crystal & space group & case & theory & remark & result \\
\hline
bare monoclinic ZrO2(-111) & - & surface Zr atom (bonded to 6 O, and to As of the adsorbate; 1.1 Å below the adsorbate-free surface's top heavy atom) beside intact adsorbed AsH3, coverage 0.75 per nm² & r²SCAN+rVV10 & - & shortest bond length Zr-O 2.06 Å; longest bond length Zr-O 2.27 Å; bond length Zr-As (to the adsorbate) 3.02 Å \\
cubic yttria & #206 & Ge dopant on an Y site next to a native O interstitial (Ge$_{\mathrm{Y}}$–O$_{\mathrm{i}}$), charge 0, spin 1/2, on the Y site with 6 O at a mean 2.28 Å, about C1 symmetry, nucleus: Y with 7 O at 2.17 to 3.03 Å, 2.17 Å from the atom with the most spin & PBEsol on HSE06 geometries & this charge is never the stable one; the isotropic part lacks core polarization & isotropic ⁸⁹Y hyperfine coupling a 2.86 MHz; axial ⁸⁹Y hyperfine coupling b (A∥ = a + 2b) -0.36 MHz \\
initially unpassivated iridium (100) surface with nitrogen adsorbed to an areal density of 10.2 atoms/nm² & - & reaction 1/2 N2(g) → N(surface), surface area of 1.18 nm² per cell & r²SCAN+rVV10 & this method missed its lab check; a rebuilt layer, which a real surface needn't reach & mean reaction energy (from zero up to this coverage) 0.02 eV; mean reaction energy (from 6.8 per nm² up to this coverage) 0.60 eV \\
polar orthorhombic (Pca21) Hf0.5Zr0.5O2 with S on 6.25% of the anion sites & - & stress-free, one quasi-random Hf16Zr16O60S4 cell, uniform polarization reversal through the tetragonal structure & GGA-PBEsol & not checked against measurements; the tetragonal structure is no minimum here, so the path may pass by others & energy of the reversed state relative to the start, with the dopants left in place 0.3 meV per formula unit; spontaneous polarization (half the charge switched along c) 65.7 μC/cm² \\